HSE06 run on KNaCu2S2 (space group Imm2) finished: mean distance from Na to its 12 nearest neighbours = 3.184 Å